Ga<sub>2</sub>SeS, S<sub>Ga</sub><sup>×</sup> center (next to 1 Ga, 2 S and 1 Se) in a sheet, 32-site supercell by r2SCAN+D3(BJ)-ATM (remark: doubtful) -> E<sub>vac</sub> − E<sub>CBM</sub> 5.21 eV
LaIrAl<sub>3</sub> (I4mm), Zr<sub>La</sub> center, 1 out of 5 by DFT (PBEsol) -> unit cell dimension a 4.243 Å, length of lattice vector c 10.79 Å, doped-site bond distance d<sub>avg</sub>, averaged over the 16 nearest neighbours 3.314 Å, relative change in volume per atom -1.976 %
Ga3AlP2SbAs (P1) by hybrid DFT (HSE06) -> hole effective mass (harmonic mean over directions) 0.215 mₑ, Ga<sub>3</sub>AlP<sub>2</sub>Sb<sub>2</sub>–Ga<sub>3</sub>AlP<sub>2</sub>As<sub>2</sub> mixing energy (Pm endmembers as reference) 12.15 meV atom⁻¹
U<sub>2</sub>Sb<sub>2</sub>BiAs (P-4m2) by PBEsol+SOC -> near-Fermi-level density of states (DOS, window half-width ≈ 0.4 eV) 1.662 states/eV per atom, maximum local spin moment 1.314 μ_B, max. abs. orbital moment on a single atom 2.383 μ_B
Hf3ZrBi2P2 (P3m1), Ta substituting for Zr, 1 in 4 by hybrid DFT (HSE06) -> substitution energy 1.74 eV
Nb<sub>3</sub>Al<sub>8</sub> (C2/m), (100) slab, 4.6 Å thick film by vdW-DF2 (remark: doubtful: it includes the strain energy of another functional's geometry) -> surface energy per unit area 1.56 J m-2
CrPtNi<sub>3</sub> (C2/m), (100) slab, 19.0 Å thick film by DFT (r2SCAN) -> surface energy per unit area 2.24 J m-2
InSnBr<sub>3</sub> (R3c), (11-20) slab, 11.9 Å thick film by DFT (PBEsol) (remark: doubtful: the cells may differ in a second way, such as a distortion that only some of them made, so their differences needn't come from the stated change) -> E<sub>vac</sub> − E<sub>VBM</sub> 5.83 eV
SrY<sub>2</sub>F<sub>8</sub> (P4/mmm), O<sub>F</sub> center, 1 out of 24 by DFT (r2SCAN) -> substitution energy 3.96 eV
BaCo2Ge2 (I4/mmm), (100) surface, 4.0 Å film by PBEsol+SOC (remark: doubtful) -> near-Fermi-level density of states (DOS, window half-width ≈ 0.2 eV) 0.948 states/eV per atom, maximum local spin moment 0.000 μ_B
Ta<sub>2</sub>Nb<sub>2</sub>RuCo<sub>7</sub> (C2/m), Pt<sub>Co</sub> center (site 3 of 4), 1 out of 21 by DFT (PBEsol) -> near-Fermi-level density of states (DOS, window half-width ≈ 0.4 eV) 1.429 states/eV per atom
Mg<sub>2</sub>Ni<sub>4</sub>C (I4<sub>1</sub>/amd), (001) slab, 16.8 Å thick film by BEEF-vdW (remark: doubtful: it includes the strain energy of another functional's geometry) -> surface energy per unit area 1.35 J m-2
Ca2Pt7GaSi3 (I-4m2), As substituting for Si (5-fold site), 1 in 6 by r2SCAN+SOC (remark: doubtful: it includes the strain energy of another functional's geometry) -> substitution energy 0.87 eV
Ga<sub>3</sub>N<sub>2</sub>P (Imm2) by PET-OMAD-S (machine-learned potential) -> formation energy from the elements -0.39 eV atom⁻¹
Ba<sub>4</sub>GeP (Fddd), Ga<sub>Ge</sub> center, 1 out of 4 by DFT (r2SCAN) -> substitution energy 1.03 eV
germanium disulfide (GeS<sub>2</sub>) (Fdd2), Si<sub>Ge</sub> center (site 1 of 2), 1 out of 12 by DFT (PBEsol) -> substitution energy -0.96 eV